Within r2SCAN on HSE06 geometries, Mg on Hf's site next to Sc on Hf's site in monoclinic HfO2 (space group P21/c) (charge 0, spin 1/2, about C1 symmetry, nucleus: Sc with 7 O at 2.10 to 2.28 Å, part of the defect, 2.28 Å from the atom with the most spin) is found to have a Voronoi spin population of the atom of -0.005 electrons.
Within rev-vdW-DF2, Ta(N(CH3)2) adsorbed on Al-terminated Al3Ta(110) precovered with 17.2 Al per nm² (1.4 nm² cell) (remark: the surface itself rearranges; an adsorbed state may be short-lived) is found to have a Bader charge on the adsorbate (net) of -0.36 e, a work function shift upon adsorption of -0.45 eV and a harmonic ν_max of the adsorbate of 3015 cm-1.
Within r2SCAN on r2SCAN+rVV10 geometries, an O atom (bonded to Ru; one of 2 alike) of intact adsorbed RuO4 on Si(110), with one H on each top Si atom (coverage 0.80 per nm²) (remark: at best metastable, as a reacted form is lower; a bond of the surface opens) is found to have a Q_Bader of O (ground state) of -0.61 e.
Within harmonic transition-state theory on rev-vdW-DF2, the reaction Ir(EtCp)(cod)* → Ir(cyclo[C(CHCH3)CHCHCHCH])(cod)* + H* on Ir(211) precovered with 5.5 H per nm² (1.82 nm² cell, cod: 1,5-cyclooctadiene) (remark: this method missed its lab check on clean surfaces' barriers; any barrier to entering the layer is left out; may be too fast, as any rise to the separated fragments isn't counted) is found to have a log10 of the reactive sticking probability at 300 °C, assuming no blocking by the layer of 0.0.
The reaction Mg(C5H5)2(g) → MgC5H5* + C5H5* (dissociative adsorption; MgC5H5 goes to the Ga atom and C5H5 to the N atom) at two top atoms that face each other across a trough (bare Ga and bare N) on GaN(11-20) clean surface (1.14 nm² cell) was studied in HSE06-D3(BJ)//r2SCAN+rVV10 (remark: not checked against measurements; one fragment hasn't reached its own site), where its reaction energy from separated reactants to product equals -0.97 eV.
The reaction Ge(HCOO)4* + 4 H* (on O) → Ge vacancy holding 4 H + Ge(HCOO)4(g) at a top Ge atom (originally bonded to 5 O) on clean GeO2(110) (rutile) (1.43 nm² cell) was studied in RPBE//r2SCAN+rVV10 (remark: not checked against measurements; a state may be metastable; sensitive to the slab's thickness), where its etch product desorption energy equals -0.07 eV.
Within r2SCAN+rVV10, HCOOH adsorbed on bare TiN(111), ending in Ti (coverage 1.08 per nm², intact) (remark: this method missed its lab check; the slab's magnetism is unchecked; the slab's magnetism is probably much exaggerated; at best metastable, as a reacted form is lower in r2SCAN+rVV10) is found to have an adsorption energy E_ads (negative = exothermic) of -3.08 eV.
Within HSE06 on r2SCAN geometries, an O atom (bonded to 4 In; 3.83 Å from the defect) at an O vacancy holding two H (charge +2; as one H on metal and a hydroxyl; the missing O was bonded to 2 In and 1 Ga; nearest metals Ga at 1.8 Å, In at 2.0 Å, In at 2.3 Å, In at 3.2 Å and In at 3.5 Å) in amorphous multicomponent oxide with In, Ga and Zn cations in a mole ratio of 10:1:1 (remark: such values missed their lab check; a learned potential made the glass) is found to have a ¹⁷O quadrupole coupling C_Q (eQV_zz/h) of 3.42 MHz.
Within RPBE//rev-vdW-DF2, adsorbed CH3CH2OH on a molybdenum (110) surface already covered with 1.7 ethylbenzene molecules per square nanometer (1.75 nm² cell, PhEt: ethylbenzene) (remark: the same calculation in rev-vdW-DF2 missed its lab check on clean surfaces; the search may have missed a lower arrangement of the layer) is found to have an E_ads (negative if bound) of 0.15 eV.
Within r2SCAN+rVV10, an N atom (bonded to 3 H, and to Zr of the surface; donating an H bond to O) of intact adsorbed NH3 on bare monoclinic ZrO2(-111) (coverage 0.75 per nm²) is found to have a shortest N–H bond length of 1.01 angstrom, a maximum N–H bond length of 1.02 angstrom, a N–Zr bond length to the surface of 2.38 angstrom, a d(H···O) of the donated H-bond of 2.20 angstrom and a perpendicular height above the outermost heavy atom of the adsorbate-free substrate of 1.2 angstrom.
Within r2SCAN meta-GGA, the fcc Cu Σ5(001) twist GB with Ta solute (substituting for Cu, 3.13 solute atoms per nm²) is found to have a minimum Ta-Cu distance of 2.66 angstrom, a tantalum solute charge by Bader partitioning of 1.22 e and a grain boundary expansion relative to the clean boundary, measured along the boundary normal of 0.13 angstrom.
Within RPBE//rev-vdW-DF2, the reaction Rh(MeCp)* → Rh(cyclo[C(CH2)CHCHCHCH])* + H* on Rh(211) precovered with 5.6 O per nm² (1.07 nm² cell) (remark: the search may have missed a lower arrangement of the layer; it binds differently on the clean surface) is found to have a TS energy shift, covered minus clean surface, gas-referenced of 0.94 eV.
Na on Si's site in RuSi (space group Pm-3m) (rich limits set by the pure elements or spontaneous vacancies, ignoring other compounds) was studied in r2SCAN meta-GGA (remark: not checked against measurements; may not be converged with the cell's size), where its heat of solution of bulk sodium at the Ru-rich limit equals 0.86 eV and its heat of solution of bulk sodium at the Si-rich limit equals 1.13 eV.
Within PBEsol on r2SCAN geometries, the point defect Cr_Si in cubic Mo3Si (space group #223) (remark: not checked against measurements) is found to have a dissolution energy of Cr with elemental bulk Cr and Si as reference states of 2.22 eV.
Within r2SCAN+rVV10, a bilayer of WSiGeN4 (N-Si-N-W-N-Ge-N from the bottom) on MoSi2N4 with its upper layer shifted 1/6 of the cell's long diagonal from AbBcBbA AcCbCcA stacking (sites lettered from the bottom, anions in capitals, strained to a common lattice, AbBcBbA BaAcAaB is at 1/3) (remark: not checked against measurements) is found to have a relative energy with respect to AbBcBbA BaAcAaB stacking of 56.54 meV per unit cell, an interlayer spacing d (between the facing atomic planes) of 3.225 angstrom and a Δφ (electrostatic potential in vacuum, above minus below) of -555.7 mV.
an MFM capacitor at 0 V (ferroelectric: Pca21 Hf0.5Zr0.5O2 (111), both electrodes: Ir (111)) (6 cation planes thick, ordered alloy, fcc Ir strained to fit the film, abrupt single-domain model, polarization counted from cubic fluorite, with 1/2 O removed for each outermost cation at its top interface) was studied in TASK on r2SCAN+rVV10 geometries (remark: not checked against measurements), where its interface-averaged electron Schottky barrier in the up-polarized state minus that in the down-polarized state equals -0.11 eV.
Within r2SCAN meta-GGA, wurtzite AlN co-doped with Ga (16.7% of cation sites) and Y (16.7% of cation sites) (stress-free, one quasi-random Al32Ga8Y8N48 cell, lowest unconstrained path found for polarization reversal in 48 formula units) (remark: not checked against measurements) is found to have a ΔEsw (switching barrier) of 66.2 meV per formula unit.
Within HSE06-D3(BJ)//r2SCAN+rVV10 with a ωB97M-V cluster correction, the reaction N-SiH2(NHtBu)* + NH2 → N-SiH(NHtBu)* + NH3 (hydrogen abstraction by a radical; following N-H* + SiH2(NHtBu)2 → N-SiH2(NHtBu)* + tBuNH2; the grafted Si is bonded to one NH of the surface) on (0001) surface of β-Si3N4 covered with NH2 (6.0 nm⁻²) and NH (6.0 nm⁻²) (1.50 nm² cell) (remark: not checked against measurements; no other adsorption site was searched) is found to have an adsorption energy E_ads of the reactant (negative = exothermic) of -0.25 eV.
a near-interface S vacancy complexed with 2 H atoms at a-HfO2/monolayer WS2 (1.5 Å into the monolayer WS2 from interface 1) was studied in HISS (remark: one site in one model; shallow levels aren't counted; the passivant doesn't stay bonded at the defect; its depth differs with its charge), where its stable charge state with the Fermi level at the VBM of monolayer WS2 equals 2 e and its q_stable (EF = E_CBM of monolayer WS2) equals 0.00 e.
The etch step (*NH)SiF2(CH3) + HF(g) → *NH2 + SiF3(CH3)(g) (HF breaking the last Si-N back bond) on SiO2(101) surface in the α-cristobalite phase with a silanol number of 4.9 OH/nm² (single silanols) (1.63 nm² cell) was studied in r2SCAN+rVV10, where its zero-point energy term ΔZPE in the reaction barrier from the adsorbed state equals 0.04 eV, its change in zero-point energy from the separated reactants to the transition state equals 0.13 eV, its zero-point energy correction to the adsorption energy prior to reaction equals 0.08 eV and its ZPE contribution to the overall reaction energy (reactants and products both separated) equals 0.07 eV.
The reaction PH2C(CH3)3(g) → PHC(CH3)3* + H* (dissociative adsorption) at two atoms of one trimer (bare As and bare As) on clean GaAs(111)B-2×2 (1.66 nm² cell) was studied in HSE06-D3(BJ)//r2SCAN+rVV10 (remark: r2SCAN+rVV10 missed its lab check on barriers), where its ΔE‡ (from the adsorbed state) equals 2.43 eV, its apparent activation energy (TS relative to the separated reactants) equals 1.80 eV, its reverse activation energy equals 2.05 eV and its overall energy barrier (largest rise from any state to a later one) equals 2.43 eV.
Within r2SCAN molecular dynamics, the recoil ejection of Ru from the surface of bare Ru(10-10) (kick along the outward normal to the Ru atom, which has 10 Ru-Ru bonds to the surface and lies 0.68 Å below the highest atom, 0.92 nm² cell at 0 K, one trajectory after a recoil of 8.884 eV) is found to have a force pulling the Ru atom back toward the surface at 14.19 fs of 2.31 eV/Å, a force pulling the Ru atom back toward the surface at 26.07 fs of 0.74 eV/Å, a force pulling the Ru atom back toward the surface at 40.78 fs of 0.85 eV/Å, a force pulling the Ru atom back toward the surface at 53.41 fs of 2.21 eV/Å, a force pulling the Ru atom back toward the surface at 69.92 fs of 3.07 eV/Å and a force pulling the Ru atom back toward the surface at 89.43 fs of 2.84 eV/Å.
Within DD-PBE0, hydrogen interstitial defect in amorphous In-Hf-Zn oxide of metal composition In:Hf:Zn = 3:1:2 (145-atom sample no. 5, Fermi level at the conduction band minimum, against ½H2) (remark: a learned potential made the glass; not checked against measurements; includes a lasting rearrangement of the glass) is found to have a ΔEf of OH adjacent to two trapped electrons at its lowest-energy site (q = -1) of -0.67 eV.
Within PBEsol on r2SCAN+rVV10 geometries, Ti-site co-substituted CaTiO3 perovskite (1 Mg + 2 Nb, 8-f.u. cell) (lowest arrangement found, stress-free, space group P1, pseudocubic axes a ≤ b ≤ c) (remark: this method missed its lab check) is found to have an a-axis high-frequency permittivity ε∞ of 5.66, a bb component of the electronic dielectric tensor of 5.68 and an ε∞ along c of 5.57.
Within rev-vdW-DF2//r2SCAN+rVV10, the reaction SiHCl2* → SiCl2* + H* (decomposition of an adsorbed fragment; the group's H moves to a surface Ge atom that is bonded to its site, and its Si atom bonds to a surface Ge atom that is bonded to its site) at neighbouring atoms of two dimers in one row (Ge-SiHCl2 and Ge-H) on clean Ge(001)-(2×1) apart from the reaction site (2.56 nm² cell) (remark: r2SCAN+rVV10 missed its lab check on barriers; the reference surface relaxed to a lower form) is found to have an Ea of 0.82 eV and a reverse activation energy of 0.63 eV.
Within r2SCAN+rVV10, HNMe2 adsorbed on AlN(10-10), with one OH on each top Al and one H on each top N (coverage 1.08 per nm², intact) (remark: the surface is metastable, as it has a lower form) is found to have a Bader charge on the adsorbate (net, positive for electron loss) of 0.05 e and a vacuum energy level shift on adsorption of -0.38 eV.
A Ga atom (in Cl2Ga; bonded to 2 Cl, and to Ta of the surface) of reacted GaCl3 (split into Cl2Ga (on Ta) and Cl (on Ta)) on bare cubic TaN(100), distorted (coverage 0.65 per nm²) was studied in PBEsol ΔSCF on r2SCAN+rVV10 geometries (remark: its lab check passed, but had no case like this; the thin slab distorts; the surface is metastable, as it has a lower form; the slab is probably too thin, so it may be 0.4 eV off; its calibration, in a metal, may not carry over; other products may be lower), where its binding energy of the Ga 2p3/2 photoemission line (zero at the Fermi level, calibrated using one measured line) equals 1116.94 eV.
The band of the bend of OH bonded to Ga and In (the lower in wavenumber of 2 such; one mode per cell) at the reacting site after the step O-H* + Si(OEt)4 → O-Si(OEt)3* + EtOH on amorphous InGaZnO4 with 6.9 OH per nm² (1.2 nm² cell) was studied in DFT (PBEsol) (remark: not checked against measurements; one small patch, and a learned potential made the glass; the product may have lower forms; less sure, as it couples to atoms that were held; rough, from few k-points), where its per-cell infrared absorption intensity summed over x and y in the surface plane equals 27 km/mol.
Within HSE06 hybrid DFT, an O vacancy near the interface of SiO2 on relaxed Si0.25Ge0.75(001) (1.6 Å into the amorphous SiO2 from interface 2, at a site bonded to 2 Si) (remark: one site in one model; one charge is only metastable; this method missed its lab check) is found to have an Et − Ev (+2/+1), Si0.25Ge0.75 of -0.11 eV, a (+2/+1) charge transition level below the CBM of Si0.25Ge0.75 of 0.95 eV, a thermodynamic transition level ε(+2/+1) relative to the valence band maximum of amorphous SiO2 of 4.27 eV, an Ec − E(+2/+1), amorphous SiO2 of 3.20 eV, an Et − Ev (+2/0), Si0.25Ge0.75 of -1.28 eV and a (+2/0) charge transition level below the CBM of Si0.25Ge0.75 of 2.11 eV.
An O atom (of a hydroxyl; neighbours Ga at 1.89 Å (which has 4 O), Ga at 1.90 Å (4 O); H at 1.018 Å; 1.02 Å from the defect) at interstitial H (charge +1; as a hydroxyl; nearest metals Ga at 2.3 Å, Ga at 2.5 Å, Ga at 2.6 Å, Ga at 3.0 Å and Ga at 3.2 Å) in a-InGaO (In:Ga = 1:5) (1 eV broadening, energy scale calibrated to ZnO's measured peak) was studied in r2SCAN with a full core hole (remark: such values missed their lab check; a learned potential made the glass), where its X-ray absorption onset E_onset at the O K edge (0.25 Mb criterion) equals 534.05 eV, its normalized first moment of the O K-edge XAS spectrum over 528–548 eV equals 539.78 eV and its E_peak of the O K-edge absorption (single peak) equals 539.8 eV.
Within HSE06 on r2SCAN+rVV10 geometries, hexagonal 2H-MoSe2 (P63/mmc) with Mo sites 4.17% occupied by Re (6.7×10²⁰ dopants/cm³) (bulk layered crystal, periodic array of neutral dopants, at the undoped r2SCAN+rVV10 lattice, no spin-orbit coupling) (remark: not checked against measurements; unreliable, as the coarse k-mesh may polarize the carriers falsely) is found to have a mag. moment/dopant of 0.23 μB, an on-site magnetic moment of rhenium of -0.02 μB and a magnetic moment on the ligands of Re of -0.01 μB.
the gas-phase protolysis WH2Cp2 + CH3C(O)OH → WH2(CH3C(O)O)Cp + CpH was studied in ωB97M-V//ωB97X-D3(BJ) (remark: this method missed its lab check on transition metals' reaction enthalpies), where its heat of reaction ΔH at 298 K equals 130.5 kJ/mol, its reaction Gibbs energy ΔrG at 100 °C and 1 bar equals 120.9 kJ/mol, its reaction Gibbs energy ΔrG at 200 °C and 1 bar equals 118.6 kJ/mol, its reaction Gibbs energy ΔrG at 300 °C and 1 bar equals 116.3 kJ/mol and its reaction Gibbs energy ΔrG at 400 °C and 1 bar equals 114.0 kJ/mol.